Calculated properties

DFT-PBEsol run on intermetallic Ti3Ag (P6_3/mmc) finished: density of states within about 0.2 eV of the Fermi level = 1.614 states/eV per atom
DFT-PBE run on intermetallic AgAl(11-20) (R-3m), 13.3 Å thick film finished: density of states within about 0.2 eV of the Fermi level = 0.400 states/eV per atom
DFT-PBEsol run on intermetallic CoFe, thin film exposing the (010) face, parent-cubic {110} orientation, with a thickness of about 12 Å finished: density of states within about 0.2 eV of the Fermi level = 0.970 states/eV per atom, spin polarisation near the Fermi level = -64.93 %, largest spin moment on one atom = 2.779 μB
DFT-PBE run on SnMoS4 (tin molybdenum sulfide) (Pmmn), 2D sheet, 1L finished: density of states within about 0.2 eV of the Fermi level = 0.361 states/eV per atom
DFT-PBEsol run on intermetallic AgCuSn (I4/mmm) finished: density of states within about 0.2 eV of the Fermi level = 0.322 states/eV per atom, shear modulus (Hill average) = 19.59 GPa, Young's modulus (Hill average) = 54.75 GPa, elastic constant C11 = 121.8 GPa, elastic constant C12 = 53.68 GPa, elastic constant C13 = 77.70 GPa
DFT-PBEsol run on HfTiGe2Si2 (F222) finished: density of states within about 0.2 eV of the Fermi level = 0.348 states/eV per atom
DFT-PBE run on hexagonal diamond Sn(0001), H-capped slab of thickness 11.6 Å finished: density of states within about 0.2 eV of the Fermi level = 0.028 states/eV per atom, surface energy relative to the bulk and H2 molecules = 0.357 J/m²
DFT-r2SCAN run on RuCoGeSi(100) (P2_1), 4.6 Å thick film finished: density of states within about 0.2 eV of the Fermi level = 0.660 states/eV per atom, spin polarisation near the Fermi level = -12.90 %, largest spin moment on one atom = 1.201 μB
DFT (LDA) run on TaNbCN (Pmm2) finished: density of states within about 0.2 eV of the Fermi level = 0.383 states/eV per atom
DFT (LDA) run on LaMgSi (lanthanum magnesium silicide) (I4_1md) finished: density of states within about 0.2 eV of the Fermi level = 0.832 states/eV per atom
vdW-DF2 run on Hf3S2Se2Te2 (C2/m), 2D sheet, 1L finished: density of states within about 0.2 eV of the Fermi level = 0.184 states/eV per atom
DFT-PBE run on intermetallic TiPtNiAl3(010) (Amm2), 3.9 Å thick film finished: density of states within about 0.2 eV of the Fermi level = 0.750 states/eV per atom